DFT results

gas-phase dissociative electron attachment e⁻ + InMe(NMe3) → InMe⁻ + NMe3 / ωB97M-V//ωB97X-D3(BJ) (remark: not checked against measurements) / thermochemical threshold energy at 0 K: 0.36 eV
the gas-phase dissociative electron attachment e⁻ + InH2Cl → InH2⁻ + Cl / B2GP-PLYP-D3(BJ)//ωB97X-D3(BJ) (remark: not checked against measurements) / thermochemical threshold energy at 0 K: 2.85 eV
gas-phase dissociative electron attachment e⁻ + HfCl3(OMe) → HfCl2(OMe) + Cl⁻ / r2SCAN-D4//ωB97X-D3(BJ) (remark: not checked against measurements) / thermochemical threshold energy at 0 K: 1.72 eV
gas-phase ion-pair formation e⁻ + InCpMe2 → InMe2⁺ + Cp⁻ + e⁻ / ωB97M-V//ωB97X-D3(BJ) (remark: not checked against measurements) / thermochemical threshold energy at 0 K: 6.62 eV